r2SCAN+SOC run on ScZn₂Zr (Fm3̄m), neutral Zn-on-Sc antisite defect, 32-atom supercell, elemental reference states finished: defect formation energy = 0.9 eV
r²SCAN run on AlMgRh₂ (P4/mmm), neutral Rh-on-Mg antisite defect, 32-atom supercell, elemental reference states finished: defect formation energy = 1.8 eV
HSE06 run on Co₈MoNb₃ (P3m1), neutral N at an interstitial site, 36-atom supercell, elemental reference states (remark: doubtful: it includes the strain energy of another functional's geometry) finished: defect formation energy = -0.4 eV
r2SCAN+SOC run on Al₆Cu₂NiPt (P3m1), neutral vacant Al site (site 3 of 6), 30-atom supercell, elemental reference states finished: defect formation energy = 1.8 eV
r²SCAN run on LaPdSn (P31m), neutral Pd-on-Sn antisite defect, 27-atom supercell, elemental reference states finished: defect formation energy = 0.8 eV
HSE06 run on Hg₂Te₇Zn₅ (R3m), neutral Te self-interstitial, 42-atom supercell, elemental reference states (remark: doubtful: it includes the strain energy of another functional's geometry) finished: defect formation energy = 2.3 eV
vdW-DF-C09 run on Hf3TaS2Se6 (P2/m), neutral Se vacancy (next to 1 Hf and 2 Ta), 36-atom cell, from the pure elements (remark: doubtful: it includes the strain energy of another functional's geometry) finished: defect formation energy = 2.9 eV
r²SCAN run on ordered Ga₀.₅Al₀.₅As (P3m1), neutral vacant Al site (site 2 of 3), 36-atom supercell, elemental reference states finished: defect formation energy = 4.4 eV
PBEsol run on F₅NiSc (C2/c), neutral He at an interstitial site, 28-atom supercell, elemental reference states (remark: not the ground state) finished: defect formation energy = 0.4 eV
HSE06 run on Se₅Sr₄Y (I4/m), neutral vacant Se site (next to 4 Sr and 2 Y), 30-atom supercell, elemental reference states (remark: doubtful: it includes the strain energy of another functional's geometry) finished: defect formation energy = 4.8 eV
HSE06 run on AlLa₉Sn₂ (P4/mmm), neutral Al-on-La antisite defect (site 1 of 4), 24-atom supercell, elemental reference states (remark: doubtful: it includes the strain energy of another functional's geometry) finished: defect formation energy = -0.6 eV
GAM run on CuF₆NaSr (P312), neutral Sr self-interstitial, 27-atom supercell, elemental reference states (remark: doubtful: it includes the strain energy of another functional's geometry) finished: defect formation energy = -8.2 eV
PBEsol run on Ir3InAl2 (P4/mmm), neutral N interstitial, 24-atom cell, from the pure elements finished: defect formation energy = 2.9 eV
vdW-DF3-opt1 run on Ba3MgLa3Se8 (R-3m), neutral La-on-Ba antisite, 30-atom cell, from the pure elements (remark: doubtful: it includes the strain energy of another functional's geometry) finished: defect formation energy = 0.5 eV
HSE06+D3(BJ) run on Hf₃S₂Se₃Te (Cm), neutral Te-on-S antisite defect (site 2 of 2), 27-atom supercell, elemental reference states (remark: doubtful: it includes the strain energy of another functional's geometry) finished: defect formation energy = 1.2 eV
PBEsol run on Al₄BaO₈Sr (P3̄1m), neutral vacant O site (4-fold site), 42-atom supercell, elemental reference states finished: defect formation energy = 6.2 eV
r²SCAN run on MgHf4InN2 (P-6m2), neutral Hf-on-In antisite, 32-atom cell, from the pure elements finished: defect formation energy = 0.8 eV
mBEEF run on HgLaPd (P31m), neutral vacant Hg site, 27-atom supercell, elemental reference states (remark: doubtful: it includes the strain energy of another functional's geometry) finished: defect formation energy = 1.6 eV
PET-MAD-S 1.6 (machine-learned potential) run on Hf3Zr3CN3 (Cm), neutral Zr-on-Hf antisite (next to 3 C and 3 N), 30-atom cell, from the pure elements finished: defect formation energy = 0.0 eV
PBEsol run on GaPt₃Si₄Sr₂ (P4̄m2), neutral Ga-on-Si antisite defect (site 3 of 3), 30-atom supercell, elemental reference states finished: defect formation energy = 0.1 eV
r2SCAN+D3(BJ)-ATM run on Hf3Sn2Se5Te5 (P1), neutral Te vacancy (site 3 of 5), 30-atom cell, from the pure elements (remark: doubtful: it includes the strain energy of another functional's geometry) finished: defect formation energy = 2.4 eV
HSE06 run on SiSnTe₂Zr₂ (P4̄m2), neutral vacant Te site, 24-atom supercell, elemental reference states (remark: doubtful: it includes the strain energy of another functional's geometry) finished: defect formation energy = 3.3 eV
PET-OMAD-S+D3(BJ) (machine-learned potential) run on Cd₂HgSe₄Zn (P4̄m2), neutral vacant Zn site, 32-atom supercell, elemental reference states finished: defect formation energy = 3.0 eV
PBEsol run on SbSi₂Te₃Y₆ (P1̄), neutral Sb-on-Te antisite defect (site 1 of 2), 36-atom supercell, elemental reference states finished: defect formation energy = 0.7 eV
PBEsol run on Hf₃Ir₁₂Sc (P4/mmm), neutral H at an interstitial site, 32-atom supercell, elemental reference states finished: defect formation energy = -0.3 eV
r²SCAN run on Ir₂SrZn (R3̄m), neutral Sr self-interstitial, 32-atom supercell, elemental reference states finished: defect formation energy = 0.8 eV
N12 run on In2PAs (Pmm2), neutral In vacancy (site 3 of 5), 32-atom cell, from the pure elements (remark: doubtful) finished: defect formation energy = 3.4 eV
r²SCAN run on RbCuMnTe2 (Imm2), neutral Mn vacancy, 30-atom cell, from the pure elements finished: defect formation energy = 1.9 eV
LDA run on MoS₂Se₂V (P6̄m2), neutral Mo-on-Se antisite defect, 24-atom supercell, elemental reference states (remark: doubtful: it includes the strain energy of another functional's geometry) finished: defect formation energy = 3.7 eV
r2SCAN+rVV10 run on CoGeO₃ (cobalt metagermanate) (C2/c), neutral Ge-on-Co antisite defect (site 2 of 2), 40-atom supercell, elemental reference states finished: defect formation energy = 1.3 eV
PET-OMAD-S (machine-learned potential) run on AsAuBi (P2₁3), neutral Au-on-Bi antisite defect, 24-atom supercell, elemental reference states finished: defect formation energy = 0.9 eV
SevenNet-l3i5 (machine-learned potential) run on Th2NAsO (P3m1), neutral Th vacancy (next to 3 N and 1 O), 30-atom cell, from the pure elements finished: defect formation energy = 6.7 eV